At the r2SCAN+rVV10 level, Na2GeSeCl2 (P2_1/m, No. 11) shows a minimum interband spacing to the next-higher band over near-edge electron states of 0.19 eV, a minimum VB1–VB2 splitting over states near the VBM of 0.16 eV, a splitting between the spin-up and spin-down conduction band minima of 0.00 eV, a magnitude of the exchange splitting of the valence band edge of 0.00 eV and a larger of the average electron and hole effective masses of 0.26 m_0.